{"formula": "tetragonal Fe₅S₄", "sg": "I4/m, no. 87", "xc": "r²SCAN", "density [g/cm³]": 4.926, "mean nearest-neighbor separation [Å]": 2.401, "lattice constant a [Å]": 8.947, "cell parameter along the c axis [Å]": 3.432, "average bond length from Fe to its 5 closest atoms [Å]": 2.458}
{"formula": "tetragonal Cs₄TlI₄Cl", "sg": "I4, no. 79", "xc": "HSE", "calculated band-gap energy [eV]": 4.62}
{"formula": "monoclinic NaAlSe₂", "sg": "C2, no. 5", "xc": "RS-DDH", "calculated band-gap energy [eV]": 4.97}
{"formula": "rhombohedral BaMgAg₂", "sg": "R-3m, no. 166", "xc": "r²SCAN", "lowest q = 0 optical phonon frequency ν_opt (minus sign if imaginary) [cm-1]": 62.12}
{"formula": "scheelite-type ZrSiO₄", "xc": "HSE", "calculated Eg^dir [eV]": 6.085}
{"formula": "monoclinic PtNiTe₄", "sg": "P2/m, no. 10", "xc": "HSE06+D3(BJ)", "atomic volume [Å3/atom]": 22.1}
{"formula": "monoclinic Cu₂Al₂SeTe₃", "sg": "C2, no. 5", "xc": "PET-MAD-S 1.6 (machine-learned potential)", "formation energy per atom [eV per atom]": -0.50}
{"formula": "tetragonal MgCd₂Hg₂Se₅", "sg": "I-4m2, no. 119", "case": "-3.6% strain along [110], no Poisson relaxation", "xc": "GGA-PBEsol", "lowest q = 0 optical phonon frequency ν_opt (minus sign if imaginary) [cm-1]": 12.52}